We ran RPA@r2SCAN on MoTaCr2C4 in Pmm2, #25 (ordered Pmm2 structure with 22% unlike-atom pairs) and found that its ΔE relative to the Pmm2 ordered structure (44% unlike pairs) is -1.528 meV atom⁻¹. When GaAlNAs in Pmm2, #25 (ordered Pmm2 structure with 22% unlike-atom pairs) is calculated with LDA (remark: doubtful: it includes the strain energy of another functional's geometry), the ΔE relative to the Pmm2 ordered structure (44% unlike pairs) is 2.236 meV atom⁻¹. When CrMo2WC4 in Pmm2, #25 (ordered Pmm2 structure with 67% unlike-atom pairs) is calculated with SevenNet-l3i5 (machine-learned potential), the ΔE relative to the Pmm2 ordered structure (44% unlike pairs) is -10.20 meV atom⁻¹.